Simulation summary

compound, system, functional, remark, "lower bound on log10 of the ratio of uptake rates, Mo(110) to SiOCH, at 150 °C", upper end of the range of log10(rate on Mo(110) / rate on SiOCH) for uptake at 150 °C
"bare Mo(110) versus methylated amorphous SiO2 (a model of SiOCH), with 2.8 Si-CH3 and 1.4 OH per nm²", "initial uptake of bis(ethylcyclopentadienyl)ruthenium after the inhibitor ethanol (100 Pa; a full layer wherever it stays), precursor at 10 Pa", transition-state theory on rev-vdW-DF2//r²SCAN+rVV10 (no better than guessing on published processes), "this method missed its lab check on sticking probabilities; first steps on ideal surfaces, not a film's selectivity; one patch of a glass that a learned potential made; the limits are for a further step that takes 1 s or no time; the slab may have a lower form; this approach missed its lab check on selectivity; uptake on Mo(110) is rough; uptake on SiOCH is rough", 6.2, 9.2